Crystal	Space group	Case	Functional	Remark	Result
LaZrCu	Cmcm	(100) slab, 10.1 Å film	r2SCAN+SOC	-	work function φ 3.27 eV
Rh2CoSn	I4/mmm	(100) slab, 6.0 Å film	DFT (PBEsol)	-	mean nearest-neighbour (NN) spacing 2.612 Å; separation of the film's two opposite outermost atomic planes 4.448 Å; shortest interatomic contact 2.572 Å
SrMg2Sn2	Cmme	Pb substituting for Sn (4-fold site), 1 in 12	DFT (PBEsol)	-	lattice parameter along the a axis 6.694 Å; unit-cell edge length b 6.755 Å; cell parameter along the c axis 12.15 Å; avg. dopant–NN distance (4 neighbors) 2.932 Å; ΔV_atom/V_atom 0.528 %
Hf3ZrSn2S4Se8	Cm	-	MACE-MPA-0+D3(BJ) (machine-learned potential)	-	cell volume per atom 23.8 A^3/atom
Mg2RhIn3	Pmma	neutral Mg self-interstitial, 24-atom cell	WC	-	DOS near EF (about ±0.4 eV) 0.300 states/eV per atom
Mg6CrWN8	Cm	-	mTASK	-	CBM effective mass 2.32 m_e
Rh3NiB2	C2/m	neutral vacant Ni site, 36-atom cell, from the pure elements	BLYP	doubtful: it includes the strain energy of another functional's geometry	defect formation energy -0.37 eV
HoNiBi	F-43m	(110) slab, 4.5 Å film	CHGNet 0.3.0 (machine-learned potential)	-	surface energy 0.58 J m-2
Nb4VRu	P4/mmm	(101) surface, 9.0 Å film	r2SCAN+SOC	-	work function φ 3.53 eV
Ti3CN2	P21/m	-	rev-vdW-DF2	-	DOS near EF (about ±0.4 eV) 0.365 states/eV per atom
Nb6NiCu	I4/mmm	(100) slab, 6.9 Å film	r2SCAN+rVV10	-	work function φ 4.51 eV
FeBi2HfO6	P21/c	(010) slab, 12.0 Å film	AM05	-	net magnetization 0.40 μB per atom
Ca4Ag2ZnGa	R-3m	-	MACE-MPA-0 (machine-learned potential)	-	lowest Γ-point phonon frequency excluding acoustic modes (imaginary reported as negative) 52.91 cm-1
Pt4Ni3PdAu4Ga4	I4mm	-	DFT (PBEsol)	-	formation energy from the elements -0.32 eV per atom
BaPdIn	C2/m	(110) slab, 8.8 Å film	r2SCAN meta-GGA	-	surface energy 0.82 J m-2
ZrSnS4	Cm	-	rVV10	-	bulk modulus K 36 GPa